Simulation summary

crystal	space group	method	net spin moment [μ_B/atom]
Mn19O20	I222	r2SCAN+U	0.1
tetragonal Zr4Rh4Si7	I4/mmm	DFT (r2SCAN)	0.0
trigonal K2PdC2	P-3m1	r2SCAN+rVV10	0.0
monoclinic Li4Mn3H2S6	C2	DFT (r2SCAN)	0.3
tetragonal RbOH·2H2O	P4mm	DFT-PBEsol	0.0
tetragonal ordered InSb0.25P0.75	I-42m	DFT (r2SCAN)	0.0
cubic Zr6CuAl	Fm-3m	DFT-PBEsol	0.0
orthorhombic BaCuSF (barium copper sulfide fluoride)	Cmcm	DFT (r2SCAN)	0.0